Calculated properties

* GeSiO4 (Cmmm, #65), under uniaxial strain of +3% in the [100] direction, other dimensions fixed: GGA-PBEsol direction-averaged hole mass mh (harmonic mean) 1.310 m0, strain energy per atom 12.26 meV per atom, uniaxial tensile stress (negative in compression) 14.78 GPa
* ZrTiSn2S8, 2D sheet, +0.75% in-plane biaxial strain: GGA-PBEsol direction-averaged hole mass mh (harmonic mean) 0.642 m0, strain energy per atom 0.725 meV per atom, avg. in-plane σ2D (tension > 0) 0.611 N/m
* NaMgHCl2 (P2/m): PW91 direction-averaged hole mass mh (harmonic mean) 1.820 m0
* SiSe2 (Ibam, #72), under uniaxial strain of -3.6% in the [001] direction, other dimensions fixed: PBE+D3 direction-averaged hole mass mh (harmonic mean) 1.389 m0, strain energy per atom 10.52 meV per atom, uniaxial tensile stress (negative in compression) -3.241 GPa
* cubic K3Sb (Fm-3m, #225), under 4 GPa pressure: LDA direction-averaged hole mass mh (harmonic mean) 0.771 m0
* HfZrO4 (Pc, #7): LDA+U direction-averaged hole mass mh (harmonic mean) 1.742 m0
* AlGaO3 (R-3, #148), +1.5% equibiaxial strain in (0001): GGA-PBEsol direction-averaged hole mass mh (harmonic mean) 1.557 m0, strain energy per atom 6.057 meV per atom, direction-averaged in-plane stress σip (positive for tension) 7.292 GPa
* K3TaO8 (I-42m), +1.5% biaxial strain in the (001) plane: WC direction-averaged hole mass mh (harmonic mean) 3.863 m0